Computed values

tetragonal zirconium germanate (space group I-4m2) | HSE06 | calculated electronic band gap 4.77 eV
tetragonal In3GaTe4 (space group I422), biaxial ε_∥ = +3%, (001) plane | PBE | calculated electronic band gap 0.28 eV